Compound; Space group; System; Theory; Longest distance from Ga to its first shell of neighbours [Å]; Strain normal to the (001) plane [%]
Ga2Al2As3Bi; Pm; +1.5% biaxial strain in the (001) plane; PBE; 2.710; -0.706